Mn6RhPt (space group P4/mmm, No. 123) was studied in DFT (r2SCAN), where its mass density equals 9.18 g/cm^3, its signed distance to the hull of all other phases (positive above) equals 9 meV per atom, its cohesive energy equals 4.20 eV per atom and its electronic density of states at the Fermi level N(E_F) equals 0.39 per eV per atom.

Within r2SCAN+DMFT at 600 K with J = 0.3 eV and a fixed double counting, Fe4Ni5 (space group I4/mmm) (j: 0.3, double counting: fixed, bands: r2scan, kelvin: 600) (remark: with mostly assumed scattering) is found to have a paramagnetic-state electron thermal conductivity at 600 K from dynamical mean-field theory of 32.3 W m-1 K-1.

Within r2SCAN+rVV10, SrRhBi (space group Pnma, No. 62) is found to have a mass density of 8.86 g/cm^3, a signed distance to the hull of all other phases (positive above) of 81 meV per atom, a cohesive energy of 4.04 eV per atom and an electronic density of states at the Fermi level N(E_F) of 0.60 per eV per atom.

Within r2SCAN+U, Ni4TiGeO8 (space group Immm, No. 71) is found to have a shear modulus of 85 GPa and a Young's modulus of 214 GPa.

the double perovskite lanthanum magnesium titanate(010) surface was studied in r2SCAN+rVV10, where its E_vac − E_VBM equals 6.0 eV.

Within r2SCAN+rVV10, the SrCuSbOSe2(20-1) surface (space group P21/m, No. 11) is found to have an E_surf of 0.6 J/m².

lammerite (Cu3(AsO4)2) (space group P21/c) was studied in r2SCAN+U, where its ω_max(Γ) without LO-TO splitting equals 859 cm-1, its strength of the most intense infrared absorption line normalised to the summed strength of all lines equals 21 %, its maximum IR mode intensity equals 1476 km/mol per formula unit, its total IR intensity per unit volume equals 48.31 km/mol per Å³ and its frequency of the most intense IR-active mode equals 772 cm-1.

Within r2SCAN's bands fitted to HSE06's (with spin-orbit coupling), K4U5O15(TeO3)2 (space group P-1, No. 2) is found to have an E_g of the adopted band structure in HSE06 with spin-orbit interaction of 3.33 eV.

Within DFT (r2SCAN), Zr2As3Se (space group P4mm) is found to have a signed spin polarisation of the current (majority +, minority −) of 0.00 %, a smallest principal plasma frequency of 1.24 eV, a free-carrier plasma frequency along the direction where it is highest of 5.80 eV, a resistivity–MFP product of 21.8 10⁻¹⁶ Ω m², a resistivity–mean free path product along the most favorable axis of 15.1 10⁻¹⁶ Ω m² and a resistivity times electron mean free path along the axis where the product is largest of 199.0 10⁻¹⁶ Ω m².

Within HSE06, without spin-orbit coupling, CuTiPS5 (space group P-1, No. 2) is found to have a calculated photodiode E_g of 1.43 eV.

ordered Ta0.5Nb0.5C (space group R-3m, No. 166) was studied in DFT (r2SCAN), where its √⟨v_F²⟩ equals 8.31 10⁵ m/s, its plasma frequency ω_p along a equals 7.41 eV, its ħω_p,b equals 7.41 eV and its plasma frequency along the c axis equals 6.71 eV.

Within hybrid DFT (HSE06), CuBTeS (space group Cc, No. 9) is found to have a calculated energy band gap of 1.7 eV.

MgCo2Tc2O8 (space group Imm2, No. 44) was studied in r2SCAN+U (remark: without scattering by spins), where its κ_L along a at 300 K (BTE, r2SCAN+U) equals 27.51 W m-1 K-1, its lattice contribution to the thermal conductivity along b at 300 K (Peierls–Boltzmann equation, r2SCAN with a Hubbard U correction) equals 26.53 W m-1 K-1, its c-axis lattice thermal conductivity at 300 K from the Boltzmann transport equation with r2SCAN+U equals 27.02 W m-1 K-1, its lattice thermal conductivity along the most conductive direction at 300 K (BTE, r2SCAN+U) equals 27.51 W m-1 K-1 and its average lattice thermal conductivity of the isotopically pure crystal at 300 K (BTE, r2SCAN+U) equals 27.11 W m-1 K-1.

La2Pd4Cu3 (space group Cmce, No. 64) was studied in DFT (r2SCAN), where its formation energy from the elements equals -0.5 eV per atom.

Within phonons at Γ and the response to a field (r2SCAN), GeO (germanium monoxide) (space group P212121, No. 19) is found to have a static dielectric constant used in AMSET of 13.5 and a ħω_po of 64 meV.

Nb3GaN (space group Cmcm, No. 63) was studied in anisotropic Eliashberg theory in r2SCAN, where its anisotropic Migdal–Eliashberg critical temperature T_c (r²SCAN, SOC-corrected where applicable) equals 3.3 K.

Within r2SCAN+rVV10, Bi2GeO5 (space group Cmc21, No. 36) is found to have a magnetic moment per atom of 0.0 μB/atom.

SrGeF6 (strontium hexafluorogermanate) (space group R-3, No. 148) was studied in hybrid DFT (HSE06), where its calculated direct gap E_g^dir equals 9.01 eV.

SrDy2O4 (space group Fd-3m, No. 227) was studied in DFT (r2SCAN), where its formation energy from the elements equals -3.6 eV per atom.

Within Boltzmann equation in the hybrid HSE06, brunogeierite (iron orthogermanate) (remark: without scattering by spins, k-mesh untested) is found to have a lattice thermal conductivity anisotropy ratio κ_max/κ_min at 300 K (BTE, HSE06) of 1.10, a lowest directional lattice thermal conductivity at 300 K from the Boltzmann transport equation with HSE06 of 10.77 W m-1 K-1, a direction-averaged lattice thermal conductivity κ_lat at 300 K from the HSE06 phonon BTE of 11.51 W m-1 K-1 and a HSE06 mean lattice thermal conductivity κ_lat at 300 K including boundary scattering in 20 nm grains of 4.81 W m-1 K-1.

Within DFT (r2SCAN), Y4AuGa12 (space group Im-3m, No. 229) is found to have a mass density of 7.19 g/cm^3, a signed distance to the hull of all other phases (positive above) of 10 meV per atom, a cohesive energy of 3.76 eV per atom and an electronic density of states at the Fermi level N(E_F) of 0.30 per eV per atom.

karrooite (magnesium dititanate) was studied in HSE06+D3, where its calculated direct gap E_g^dir equals 4.63 eV, its mass density equals 3.77 g/cm^3 and its signed distance to the hull of all other phases (positive above) equals 11 meV per atom. When it is measured, the band gap is 3.6 eV (298 K) and the density is 3.58 g/cm³.

BaFe2OS2 (space group Pmmn, No. 59) was studied in DFT (r2SCAN), where its mean atomic volume equals 20 Å3/atom.

CuMnGaSe3 (space group Cm, No. 8) was studied in DFT (r2SCAN), where its mean atomic volume equals 23 Å3/atom.